{"formula": "SrV4O8", "sg": "P21/c", "xc": "r2SCAN+U", "calculated density [g/cc]": 4.76, "decomposition energy ΔEd (compound minus competing phases) [meV/atom]": 44}
{"formula": "AgCdInS3", "sg": "Cm", "xc": "r2SCAN+rVV10", "calculated density [g/cc]": 4.86, "decomposition energy ΔEd (compound minus competing phases) [meV/atom]": 20, "crystal binding energy relative to isolated atoms [eV/atom]": 3.34}
{"formula": "GeIr2Y2", "sg": "Immm", "xc": "r²SCAN", "calculated density [g/cc]": 10.53, "decomposition energy ΔEd (compound minus competing phases) [meV/atom]": 38, "crystal binding energy relative to isolated atoms [eV/atom]": 6.19, "D(EF) [per eV per atom]": 0.60}
{"formula": "Co2Ge", "sg": "Pnma", "xc": "r²SCAN", "calculated density [g/cc]": 9.30, "decomposition energy ΔEd (compound minus competing phases) [meV/atom]": 83, "crystal binding energy relative to isolated atoms [eV/atom]": 4.43, "D(EF) [per eV per atom]": 0.58, "experiment": "Co2Ge (hexagonal, P63/mmc): density 8.91 g/cm³ (theoretical)"}
{"formula": "Ba3N2O12Si6", "sg": "P-3", "xc": "r2SCAN+rVV10", "calculated density [g/cc]": 4.25, "decomposition energy ΔEd (compound minus competing phases) [meV/atom]": -21, "crystal binding energy relative to isolated atoms [eV/atom]": 6.44}
{"formula": "B4CoFe3", "sg": "Pm", "xc": "r²SCAN", "calculated density [g/cc]": 7.03, "decomposition energy ΔEd (compound minus competing phases) [meV/atom]": 30, "crystal binding energy relative to isolated atoms [eV/atom]": 5.66, "D(EF) [per eV per atom]": 0.41}
{"formula": "chalcopyrite GeMgP2", "xc": "r²SCAN", "calculated density [g/cc]": 2.99, "decomposition energy ΔEd (compound minus competing phases) [meV/atom]": 4, "crystal binding energy relative to isolated atoms [eV/atom]": 3.49, "experiment": "GeMgP2 (sphalerite, F-43m): density 2.92 g/cm³ (298 K, X-ray)"}
{"formula": "Dy6Mn23", "sg": "Fm-3m", "xc": "r²SCAN", "calculated density [g/cc]": 7.23, "decomposition energy ΔEd (compound minus competing phases) [meV/atom]": -36, "D(EF) [per eV per atom]": 0.43}
{"formula": "CMn3Si", "sg": "R-3m", "xc": "r²SCAN", "calculated density [g/cc]": 5.63, "decomposition energy ΔEd (compound minus competing phases) [meV/atom]": 147, "crystal binding energy relative to isolated atoms [eV/atom]": 4.48, "D(EF) [per eV per atom]": 0.74}
{"formula": "CNb3Si", "sg": "Cmcm", "xc": "r²SCAN", "calculated density [g/cc]": 7.35, "decomposition energy ΔEd (compound minus competing phases) [meV/atom]": -1, "crystal binding energy relative to isolated atoms [eV/atom]": 7.03, "D(EF) [per eV per atom]": 0.44}
{"formula": "AuLa2Rh2", "sg": "Cmmm", "xc": "r²SCAN", "calculated density [g/cc]": 9.73, "decomposition energy ΔEd (compound minus competing phases) [meV/atom]": 8, "crystal binding energy relative to isolated atoms [eV/atom]": 5.23, "D(EF) [per eV per atom]": 0.55}
{"formula": "P4S10", "sg": "P-1", "xc": "r2SCAN+D4", "calculated density [g/cc]": 2.08, "decomposition energy ΔEd (compound minus competing phases) [meV/atom]": -8, "experiment": "density 2.09 g/cm³ (290 K)"}